According to DFT-HSE06, Ti2Co2SiGe (Pm) (Pm order with 42% unlike pairs) (remark: doubtful: it includes the strain energy of another functional's geometry) has an energy relative to the Pmc21 ordering with 25% unlike pairs of -0.249 meV/atom.